* PdPt2Au [C2/m]: DFT-r2SCAN volume per atom 15.7 Å³ per atom
* Cu2AsF [P-1]: r²SCAN+rVV10 volume per atom 14.4 Å³ per atom
* BaLaNbO5 [P21/c]: DFT-r2SCAN volume per atom 15.6 Å³ per atom
* ZrFeAl4 [P4/nmm]: DFT-r2SCAN volume per atom 15.8 Å³ per atom
* InAlSn [P4/nmm]: DFT-r2SCAN volume per atom 25.6 Å³ per atom
* Ag2HfGeO5 [Pnma]: r²SCAN+rVV10 volume per atom 12.0 Å³ per atom
* ordered FeGa0.5Al0.5 [I4/mmm]: DFT-r2SCAN volume per atom 12.7 Å³ per atom
* Mg14AlCr3O6(CO3)14 [R3]: DFT-r2SCAN volume per atom 9.4 Å³ per atom
* Cr2Mo2N3 [P63/mmc]: DFT-r2SCAN volume per atom 10.2 Å³ per atom
* ordered In0.5Al1.5O3 [Pna21]: DFT-r2SCAN volume per atom 10.1 Å³ per atom
* Ta2Mn [I4/mmm]: DFT-r2SCAN volume per atom 15.5 Å³ per atom
* Cr2Si [P42/mmc]: r²SCAN+rVV10 volume per atom 11.6 Å³ per atom